[r2SCAN meta-GGA] monoclinic BaAcN₄ (C2/m): charge-current spin polarization Pj (majority spin positive) = 0.00 %, minimum plasma energy ħω_p over all directions = 1.71 eV, intraband plasma frequency maximised over crystal directions = 3.19 eV, ρλ figure of merit = 35.9 10⁻¹⁶ Ω m², resistivity × electron MFP, best axis = 21.1 10⁻¹⁶ Ω m², resistivity–mean free path product along the least favorable axis = 61.9 10⁻¹⁶ Ω m²
[r2SCAN meta-GGA] trigonal CaNd₂NS₂ (P-3m1): width of the energy window where the principal components of Re ε differ in sign = 0.73 eV, C* (CIE L*C*h) = 21, CIELAB L* = 44, red–green coordinate a* = 21, color coordinate b* = -2, plasma energy (minimum over polarisation directions) = 1.37 eV
[r2SCAN+rVV10] monoclinic Tl₂SiTe₂Se (P2₁/c): bulk modulus = 22 GPa
[r2SCAN+U] orthorhombic Cs₂NiGeO₄ (Pca2₁): formation energy from the elements = -1.70 eV per atom